{"compound": "Ba2Sc2O5", "space_group": "P4/mmm", "system": "Y substituting for Sc, 1 in 8", "method": "DSH", "calculated width of the largest electronic gap close to EF [eV]": 4.147, "calculated HOMO-LUMO gap [eV]": 4.147}